Calculated properties

formula & symmetry & system & method & remark & result \\
\hline
GdLa$_2$O$_3$ (gadolinium lanthanum oxide) & P-3m1, #164 & (10-10) surface plane, film thickness 6.1 Å & HSEsol & doubtful: the result may have an error that comes from the set-up or the analysis & highest spin moment of any atom 6.942 μB \\
silver tricyanomethanide (AgC$_4$N$_3$) & Ima2, #46 & Cl incorporated on the Ag sublattice, sublattice concentration 1/4 & HSE06+D3 & - & cell parameter a 7.817 Å; lattice parameter b 10.24 Å; length of lattice vector c 6.481 Å; average distance from the dopant site to its 3 nearest neighbors 2.268 Å; per-atom volume change ΔV/V$_0$ 0.733 % \\
Zr-Ni-Sn compound Zr$_2$Ni$_3$Sn$_2$ & R3m, #160 & neutral Zr vacancy defect (11-fold site), supercell size: 28 atoms & DFT (PBEsol) & - & electronic density of states near the Fermi level (within about 0.4 eV) 0.613 states/eV per atom \\
MgMnSi (magnesium manganese silicide) & P4/nmm, #129 & - & DFT (r2SCAN) & doubtful & average volume per atom 16 Å³ per atom \\
CsPO3 & Pnma & neutral Cs vacancy, 40-atom cell, from the pure elements & MACE-MPA-0 (machine-learned potential) & - & defect formation enthalpy ΔH$_f$ 3.8 eV \\
InBP$_2$(11-20) surface & R3m, #160 & film thickness 7.3 Å & HISS & - & calculated energy band gap 1.7 eV \\
La-Ag-Al compound La$_2$AgAl$_7$ & P4mm, #99 & - & DFT (PBEsol) & - & electronic density of states near the Fermi level (within about 0.4 eV) 0.397 states/eV per atom \\
Cs$_2$MnSnTe$_4$ (cesium manganese tin telluride) & P-1, #2 & Bi incorporated on the Mn sublattice, sublattice concentration 1/4 & r2SCAN+rVV10 & doubtful: it includes the strain energy of another functional's geometry & energy of substitution 2.0 eV \\
Na$_2$SrO$_2$ (sodium strontium oxide) & P-3m1, #164 & - & HISS+SOC & - & calculated minimum direct energy gap 5.119 eV \\
Sc$_4$AsTe$_4$(010) surface & C2/m, #12 & film thickness 6.0 Å & hybrid DFT (HSE06) & - & calculated energy band gap 0.0 eV \\
rubidium hexatitanate (Rb$_2$Ti$_6$O$_{13}$) & C2/m, #12 & neutral Ti vacancy defect (site 1 of 3), supercell size: 42 atoms & DFT (LDA) & doubtful & calculated largest spacing between adjacent energy levels near the Fermi level 1.550 eV \\
La3Au2Ag3 & P-62m & - & PET-MAD-S 1.6 (machine-learned potential) & - & lowest zone-center optical phonon frequency (negative if imaginary) 51.81 cm-1 \\